First-principles data

r²SCAN+rVV10 predicts that triclinic C16H16CuN4O8 in P-1 has a n(C 2p) per atom summed over filled states of 2.4, a carbon 2p band centre (filled states only, valence band top at zero) of -6.19 eV, a n(O 2p) per atom summed over filled states of 4.8 and an oxygen 2p band centre (filled states only, valence band top at zero) of -4.57 eV.
DFT (r2SCAN) gives triclinic SrAg2InF8 in P-1 a n(Ag 4d) per atom summed over filled states of 9.6, a silver 4d band centre (filled states only, valence band top at zero) of -1.68 eV, a n(In 5s) per atom summed over filled states of 0.4, an indium 5s band centre (filled states only, valence band top at zero) of -6.16 eV, a n(In 5p) per atom summed over filled states of 0.5 and an indium 5p band centre (filled states only, valence band top at zero) of -4.65 eV.
r²SCAN+rVV10 gives Al4Sb3As in P-43m a n(Al 3p) per atom summed over filled states of 1.9, a n(Sb 5s) per atom summed over filled states of 1.4, an antimony 5s band centre (filled states only, valence band top at zero) of -9.39 eV, a n(Sb 5p) per atom summed over filled states of 3.7, an antimony 5p band centre (filled states only, valence band top at zero) of -2.48 eV and a n(As 4s) per atom summed over filled states of 1.5.
DFT (r2SCAN) predicts that monoclinic Li2BeB2O5 in C2/c has a n(B 2p) per atom summed over filled states of 1.1, a boron 2p band centre (filled states only, valence band top at zero) of -4.45 eV, a n(O 2p) per atom summed over filled states of 5.0 and an oxygen 2p band centre (filled states only, valence band top at zero) of -2.70 eV.
DFT (r2SCAN) gives monoclinic Pt3Ge2Si2 in C2/m a n(Pt 5d) per atom summed over filled states of 8.9, an occupied Pt 5d band center relative to the Fermi level of -4.35 eV, a n(Ge 4s) per atom summed over filled states of 1.5, an occupied Ge 4s band center relative to the Fermi level of -9.05 eV, a n(Ge 4p) per atom summed over filled states of 2.7 and an occupied Ge 4p band center relative to the Fermi level of -4.10 eV.
DFT (r2SCAN) predicts that tetragonal Ba2Au3GaAl4 in P-4m2 has a n(Ga 4p) per atom summed over filled states of 2.5, an occupied Ga 4p band center relative to the Fermi level of -2.91 eV, a n(Al 3p) per atom summed over filled states of 2.4 and an occupied Al 3p band center relative to the Fermi level of -2.82 eV.
DFT (r2SCAN) predicts that Ca3Ni2Sn4 in C2/m has a n(Ni 3d) per atom summed over filled states of 9.0, an occupied Ni 3d band center relative to the Fermi level of -1.71 eV, a n(Sn 5s) per atom summed over filled states of 1.6, an occupied Sn 5s band center relative to the Fermi level of -7.47 eV, a n(Sn 5p) per atom summed over filled states of 3.4 and an occupied Sn 5p band center relative to the Fermi level of -2.46 eV.
DFT (r2SCAN) predicts that tetragonal Ba2In2Sn5 in P4/mmm has a n(Ba 5p) per atom summed over filled states of 6.0, an occupied Ba 5p band center relative to the Fermi level of -13.86 eV, a n(In 5s) per atom summed over filled states of 1.2, an occupied In 5s band center relative to the Fermi level of -5.89 eV, a n(In 5p) per atom summed over filled states of 2.3 and an occupied In 5p band center relative to the Fermi level of -3.37 eV.
DFT (r2SCAN) predicts that tetragonal La2Pd3PtAs4 in P-4m2 has a n(Pt 5d) per atom summed over filled states of 9.0, an occupied Pt 5d band center relative to the Fermi level of -3.50 eV, a n(As 4s) per atom summed over filled states of 1.6, an occupied As 4s band center relative to the Fermi level of -11.60 eV, a n(As 4p) per atom summed over filled states of 3.5 and an occupied As 4p band center relative to the Fermi level of -4.01 eV.
DFT (r2SCAN) predicts that Heusler Ni2MnSn in Fm-3m has a n(Sn 5p) per atom summed over filled states of 3.3 and an occupied Sn 5p band center relative to the Fermi level of -4.33 eV.
DFT (r2SCAN) gives tetragonal Nb2Si in I4/mcm a n(Nb 4d) per atom summed over filled states of 4.3, an occupied Nb 4d band center relative to the Fermi level of -2.32 eV, a n(Si 3p) per atom summed over filled states of 2.8 and an occupied Si 3p band center relative to the Fermi level of -3.94 eV.
DFT (r2SCAN) gives rhombohedral SrPuN2 in R-3m a n(Pu 6d) per atom summed over filled states of 1.7, a plutonium 6d band centre (filled states only, valence band top at zero) of -2.77 eV, a n(Pu 5f) per atom summed over filled states of 5.0, a plutonium 5f band centre (filled states only, valence band top at zero) of -1.23 eV, a n(N 2p) per atom summed over filled states of 4.1 and a nitrogen 2p band centre (filled states only, valence band top at zero) of -2.42 eV.
DFT (r2SCAN) gives tetragonal Ti3AuGa2 in P4/mmm a n(Ti 3d) per atom summed over filled states of 3.0, an occupied Ti 3d band center relative to the Fermi level of -1.53 eV, a n(Au 5d) per atom summed over filled states of 9.6, an occupied Au 5d band center relative to the Fermi level of -5.31 eV, a n(Ga 4s) per atom summed over filled states of 1.1 and an occupied Ga 4s band center relative to the Fermi level of -6.95 eV.
r²SCAN+rVV10 predicts that CsRbTl2Br8 in I-4 has a n(Tl 6p) per atom summed over filled states of 1.4, a n(Br 4p) per atom summed over filled states of 5.4 and a bromine 4p band centre (filled states only, valence band top at zero) of -0.94 eV.
DFT (r2SCAN) predicts that hexagonal Ba2Pt7Ga12 in P-6 has a n(Ga 4p) per atom summed over filled states of 2.1 and an occupied Ga 4p band center relative to the Fermi level of -4.00 eV.
DFT (r2SCAN) predicts that tetragonal CoRh3Pt12 in P4/mmm has a n(Co 3d) per atom summed over filled states of 7.5, an occupied Co 3d band center relative to the Fermi level of -2.77 eV, a n(Rh 4d) per atom summed over filled states of 8.2, an occupied Rh 4d band center relative to the Fermi level of -2.61 eV, a n(Pt 5d) per atom summed over filled states of 8.9 and an occupied Pt 5d band center relative to the Fermi level of -3.63 eV.
DFT (r2SCAN) gives Ti2NbZnN in P4/mmm a n(Ti 3d) per atom summed over filled states of 2.8, an occupied Ti 3d band center relative to the Fermi level of -2.13 eV, a n(Nb 4d) per atom summed over filled states of 4.4, an occupied Nb 4d band center relative to the Fermi level of -2.33 eV, a n(Zn 3d) per atom summed over filled states of 9.9 and an occupied Zn 3d band center relative to the Fermi level of -7.26 eV.
DFT (r2SCAN) predicts that tetragonal Rb2PtH4 in P4_2/mnm has a n(Rb 4p) per atom summed over filled states of 6.0, a rubidium 4p band centre (filled states only, valence band top at zero) of -9.81 eV, a n(Pt 5d) per atom summed over filled states of 9.1, a platinum 5d band centre (filled states only, valence band top at zero) of -0.81 eV, a n(H 1s) per atom summed over filled states of 1.3 and a hydrogen 1s band centre (filled states only, valence band top at zero) of -1.90 eV.
DFT (r2SCAN) gives orthorhombic Sr6AgIn5 in Cmmm a n(Ag 4d) per atom summed over filled states of 9.9, an occupied Ag 4d band center relative to the Fermi level of -4.64 eV, a n(In 5s) per atom summed over filled states of 1.6, an occupied In 5s band center relative to the Fermi level of -5.16 eV, a n(In 5p) per atom summed over filled states of 2.7 and an occupied In 5p band center relative to the Fermi level of -1.21 eV.
DFT (r2SCAN) gives V4MoMn3 in P4/mmm a n(V 3d) per atom summed over filled states of 3.9, an occupied V 3d band center relative to the Fermi level of -1.88 eV, a n(Mo 4d) per atom summed over filled states of 5.4, an occupied Mo 4d band center relative to the Fermi level of -2.42 eV, a n(Mn 3d) per atom summed over filled states of 5.8 and an occupied Mn 3d band center relative to the Fermi level of -2.45 eV.
r²SCAN+rVV10 gives SnBr4·5H2O in C2/c a n(H 1s) per atom summed over filled states of 0.4, a hydrogen 1s band centre (filled states only, valence band top at zero) of -7.21 eV, a n(Br 4p) per atom summed over filled states of 5.4 and a bromine 4p band centre (filled states only, valence band top at zero) of -0.98 eV.
r²SCAN+U predicts that trigonal BaScCr2O8 in P-3m1 has a n(O 2p) per atom summed over filled states of 4.8 and an occupied O 2p band center relative to the Fermi level of -4.52 eV.
r²SCAN+U predicts that rhombohedral Ni3MnCr2(PO4)6 in R3 has a n(Ni 3d) per atom summed over filled states of 8.1, a nickel 3d band centre (filled states only, valence band top at zero) of -2.75 eV, a n(Mn 3d) per atom summed over filled states of 4.8, a manganese 3d band centre (filled states only, valence band top at zero) of -4.80 eV, a n(Cr 3d) per atom summed over filled states of 4.0 and a chromium 3d band centre (filled states only, valence band top at zero) of -2.87 eV.
DFT (r2SCAN) predicts that tetragonal Y2Rh4Zn2B in I4/mmm has a n(B 2p) per atom summed over filled states of 2.6 and an occupied B 2p band center relative to the Fermi level of -4.43 eV.